Calculated properties

Interstitial N in 3C-SiC (F-43m) (3C polytype, charge +2, spin 1/2, about C2v symmetry, nucleus: C with 4 Si at 1.84 to 1.90 Å, 3.66 Å from the atom with the most spin, mean of 4 alike) was studied in HSE, where its ¹³C hyperfine A-tensor eigenvalue closest to zero equals 4.25 MHz, its ¹³C hyperfine principal value A$_2$ (intermediate in magnitude) equals 4.27 MHz, its ¹³C hyperfine tensor eigenvalue with the largest absolute value equals 12.2 MHz and its core-polarization correction to the ¹³C Fermi-contact hyperfine coupling equals -2.47 MHz. the aqueous equilibrium [Cd(NH2OH)(H2O)5]²⁺ ⇌ [Cd(NH2OH)(OH)(H2O)4]⁺ + H⁺ (ligand, in any protonation state: hydroxylamine) was studied in ωB97M-V/C-PCM//B3LYP-D4 with no outer waters and a literature proton hydration energy (remark: the same calculation in ωB97M-V/SMD missed its lab check), where its ionisation constant pKa at 25 °C equals 4.4. Within r²SCAN, an In atom (bonded to 5 O; to 6 O without the defect; 2.20 Å from the defect) at an O vacancy (charge 0; the missing O was bonded to 2 In and 1 Zn; nearest metals In at 1.7 Å, Zn at 2.0 Å, In at 2.2 Å, In at 3.1 Å and Zn at 3.8 Å) in indium zinc oxide (amorphous, 1 In per 1 Zn) (remark: not checked against measurements; a learned potential made the glass; with the core hole its sign may differ) is found to have a ΔE$_B$(In 1s, initial state) with respect to the pristine-film In average of -0.10 eV and a change in the atom's initial-state In 1s binding energy on introducing the defect of 0.54 eV. SiN* → N* + Si* on Si-terminated PtSi(011) (b < a < c setting) was studied in optB88-vdW//rev-vdW-DF2 (remark: not checked against measurements; the surface itself rearranges), where its Δ$_r$E for separately adsorbed species equals 1.06 eV. [Fe(C$_2$H$_8$N$_2$)$_2$(H$_2$O)$_2$]³⁺ dissolved in water (octahedral, doublet, ligand bound by 4 amine N; ligand, in any protonation state: ethylenediamine) was studied in B3LYP-D4/C-PCM with no outer waters, where its shortest bond length from Fe to the ligand's amine N equals 1.974 Å, its longest bond length from Fe to the ligand's amine N equals 2.005 Å, its min. Fe–water bond length equals 1.970 angstrom and its Fe–H2O bond length (max) equals 2.002 angstrom. Within transition-state theory on RPBE with r2SCAN+rVV10's prefactor, the Mo monomer on Cu(111) with a quarter of the first-layer atoms replaced by Ni (remark: not checked against measurements; the added element's arrangement is assumed) is found to have an adatom hop rate per path along the easy diffusion direction at 25 °C of 110000 s⁻¹, an adatom hop rate per path along the easy diffusion direction at 100 °C of 3e+06 s⁻¹, an adatom hop rate per path along the easy diffusion direction at 250 °C of 1.2e+08 s⁻¹ and an adatom hop rate per path along the easy diffusion direction at 400 °C of 9.6e+08 s⁻¹. aqueous [Mn(NO3)(H2O)5]⁺ (octahedral, sextet, ligand bound by 1 O; ligand, in any protonation state: nitrate) was studied in ωB97M-V/SMD//B3LYP-D4 with 12 explicit outer waters, where its Σq_IAO(outer H2O) equals 0.37 e. Within rev-vdW-DF2, the elementary step MoO$_2$(NH$_2$)Cl* → MoO$_2$Cl* + NH$_2$* on the Mo/N termination of β-Mo$_2$N(001) (remark: this method puts whole depositions too far uphill) is found to have a Δ$_r$E for separately adsorbed species of 0.79 eV. Within r2SCAN+rVV10, the reaction Y(CH3)3* → Y vacancy + Y(CH3)3(g) at a top Y atom (originally bonded to 8 F) on (010) YF$_3$ (1.66 nm² supercell) (remark: not checked against measurements) is found to have an energy to desorb the etch product of 5.04 eV. an adatom of Sb on free-standing monolayer InSe was studied in HSE (remark: lacks dispersion, which matters here; such sites, shapes and spins missed their lab check), where its shortest Sb–Se bond length, charge state 0 equals 4.00 angstrom, its Δz of Sb above the outermost atomic plane (q = 0) equals 3.25 angstrom and its Bader net charge on antimony in charge state 0 equals 0.03 e. Within HSE06 on r2SCAN geometries, an O atom (bonded to 1 Ga and 2 Zn; 2.98 Å from the defect) at an O vacancy holding one H (charge +1; as H on metal; the missing O was bonded to 1 Ga and 3 Zn; nearest metals Zn at 1.8 Å, Zn at 1.9 Å, Zn at 2.3 Å, Ga at 2.8 Å and Zn at 3.3 Å) in a-InGaZnO (In:Ga:Zn = 1:3:6) (remark: such values missed their lab check; a learned potential made the glass) is found to have a ¹⁷O quadrupolar coupling constant C_Q of 6.03 MHz. Within r²SCAN, a C interstitial defect (C$_{\mathrm{i}}$) in AlTi (P4/mmm, no. 123) (CH$_4$/H$_2$ atmosphere at 1 bar per gas, in the absence of compound formation) (remark: not checked against measurements; run without spin, though r2SCAN would give the crystal moments; beyond the dilute limit, so only a formal value) is found to have a log10 of the carbon solubility (atoms per host atom) at 100 °C of 2.4, a log10 of the carbon solubility (atoms per host atom) at 400 °C of 3.5 and a log10 of the carbon solubility (atoms per host atom) at 800 °C of 4.2. Within PBE0-D3(BJ)//ωB97X-D3(BJ), the gas-phase ion-pair formation e⁻ + MoCpH(CO)2 → MoCp(CO)2⁺ + H⁻ + e⁻ (remark: not checked against measurements; a ground state's spin is unsure) is found to have a thermodynamic energy threshold E$_{thr}$ at 0 K of 8.96 eV. Within harmonic transition-state theory on RPBE//rev-vdW-DF2, the reaction Cu(dmap)2* → Cu(CH3N(CH3)CH2C(CH3)O)(dmap)* + H* on Al-terminated θ-CuAl2(001) precovered with 1.1 dmap per nm² (1.83 nm² cell, dmap: 1-dimethylamino-2-propoxide) (remark: the surface itself rearranges; may be too fast, as any rise to the separated fragments isn't counted) is found to have a log10(k$_1$/s⁻¹), forward step, T = 200 °C of -1.5, a log10(k$_1$/s⁻¹), forward step, T = 300 °C of 1.1, a log10(k$_1$/s⁻¹), forward step, T = 400 °C of 2.9 and a decadic logarithm of the reactive sticking coefficient at 300 °C in the absence of blocking by the layer of -4.0. Within rev-vdW-DF2, Al/Ir-terminated IrAl(110) with adsorbed CHCHCCCHCHCC is found to have a shortest C–Ir bond length between adsorbate and surface of 1.92 angstrom, a shortest C–Al bond length between adsorbate and surface of 2.15 angstrom and a longest C–C bond in the adsorbed species of 1.47 angstrom. Within optB88-vdW//r2SCAN+rVV10, bis(cyclopentadienyl)dihydridomolybdenum adsorbed on a full inhibitor layer of aniline (bound by aniline → C6H6N* + ½ H2; 2.6 per nm²) on clean Mo(110) (surface cell area 1.54 nm²) (remark: not checked against measurements) is found to have a molecular adsorption energy (negative if bound) of -0.86 eV.